First-principles data

MgRuO4, (001) film, about 10 Å thick (on the ordered crystal's own axes), with S for the outermost O / DFT (PBEsol) / E$_{vac}$ − E$_F$: 5.51 eV
Ta$_2$W$_3$, thin film exposing the (001) face, thickness ≈ 8 Å, indexed as {100} in the underlying cubic cell, Mo substituted for the outermost W / DFT (PBEsol) / E$_{vac}$ − E$_F$: 3.95 eV